Computed values

Q: What does r²SCAN give for Ga2Co3Gd (P6/mmm)?
A: The density is 8.76 g/cm³, the energy above competing phases is 81 meV/atom, the cohesive energy is 4.27 eV/atom and the states at Fermi level is 0.66 per eV per atom.

Q: What does r²SCAN+rVV10 give for MgAg2SiS4 (I-42m)?
A: The density is 3.85 g/cm³, the energy above competing phases is 42 meV/atom and the cohesive energy is 3.91 eV/atom.